Simulation summary

With GGA-PBEsol, we obtain for ordered FrBr0.75I0.25 in #65 (remark: without LO-TO splitting) a highest zone-center phonon frequency of 77 cm-1.
With HSE, we obtain for Pt2NiGe in #69 a formation energy of -0.42 eV/atom.
Calculations on Sr3Hg2Mg2P4 in #164 with r²SCAN yield a density of 5.106 g/cm³, a mean distance to the nearest neighbour of 2.773 Å, a lattice constant a of 4.336 Å, a lattice constant c of 16.71 Å and a mean distance from the Hg site to its 3 nearest neighbours of 2.631 Å.
Calculations on Rb2PdSe2 in #71 with DFT-LDA yield a volume of 27.5 Å³/atom.
With PET-MAD-S 1.6+D3(BJ) (machine-learned potential), we obtain for Zr2PbGeS6Se2 in #8 (biaxially strained by +1% in the (100) plane, cell otherwise fixed) (remark: without LO-TO splitting) a highest zone-center phonon frequency of 526 cm-1.
With SCAN+rVV10, we obtain for MgCd2STe2 in #8 a formation energy of -0.74 eV/atom.
Calculations on GeTa3C3Sn in Amm2 with HSE yield a density of states within about 0.2 eV of the Fermi level of 0.293 states/eV per atom.
Calculations on V2MoCu in #123 with r²SCAN yield a formation energy of 0.05 eV/atom.
With PET-MAD-S 1.6+D3(BJ) (machine-learned potential), we obtain for KTaF6 in R-3m a bulk modulus of 26 GPa.
Calculations on AuAlSe2 in Pccm with r²SCAN+rVV10+SOC yield a volume of 25.3 Å³/atom.
With r²SCAN, we obtain for La2W4Si3GeC2 in I4mm a formation energy of -0.42 eV/atom.
With HSE, we obtain for L12 FePd3 in Pm-3m (+4.5% biaxial strain in the (110) plane) (remark: without LO-TO splitting) a highest zone-center phonon frequency of 235 cm-1.
With HSE, we obtain for Ba2CuAgCd2S5 in #8 (+0.75% (001) biaxial strain) a computed smallest direct gap of 2.003 eV, an energy relative to the unstrained cell of 0.734 meV/atom and a mean in-plane stress, positive in tension of 0.649 GPa.
Calculations on Sr2AuSb in #225 with PET-OMat-S (machine-learned potential) yield a volume of 31.1 Å³/atom.
With GGA-PBEsol, we obtain for ordered Hf0.5Ti0.5In0.5Al0.5 in #99 a density of states within about 0.2 eV of the Fermi level of 0.833 states/eV per atom, a mean Fermi velocity of 3.212 10⁵ m/s, a shear modulus (Hill average) of 62.49 GPa, a Young's modulus (Hill average) of 158.1 GPa, an elastic constant C11 of 196.2 GPa and an elastic constant C12 of 71.16 GPa.
Calculations on FePTe in #14 with r²SCAN yield a formation energy of -0.23 eV/atom.